First-principles data

Calculations on an O atom (neighbours Ga at 1.98 Å (which has 5 O), In at 2.08 Å (4 O), In at 2.16 Å (6 O), In at 2.32 Å (7 O); 4.0 Å from the defect) at an O vacancy (charge +2; the missing O was bonded to 1 In, 2 Ga and 1 Zn; nearest metals Ga at 2.2 Å, Ga at 2.2 Å, In at 2.3 Å, Zn at 2.7 Å and In at 3.3 Å) in InGaZnO₄ (amorphous) (broadening of 1 eV, energy axis shifted so the ZnO peak matches experiment) with r2SCAN with half a core hole (remark: such values missed their lab check; a learned potential made the glass) yield an O K-edge XANES onset energy at σ = 0.25 Mb of 531.53 eV, an O K-edge XAS intensity-weighted average energy (IWAE, 528–548 eV) of 538.99 eV, a photon energy of the 1st of 3 absorption maxima at the oxygen K edge of 534.0 eV, an E_peak (O K-edge XAS, 2nd of 3 peaks) of 540.0 eV and a photon energy at the 3rd of 3 O K-edge absorption maxima of 542.9 eV.